Calculated properties

Compound	Symmetry	Case	Theory	Thermopower at 300 K for a doping level of 1e+18 cm⁻³ [uV/K]	Thermopower at 300 K for a doping level of 1e+19 cm⁻³ [uV/K]	Thermopower at 300 K for a doping level of 1e+20 cm⁻³ [uV/K]	Thermopower at 300 K for a doping level of 1e+21 cm⁻³ [uV/K]
RhSeF	P3m1	electrons	HSE06 with spin–orbit coupling	-476	-283	-124	-47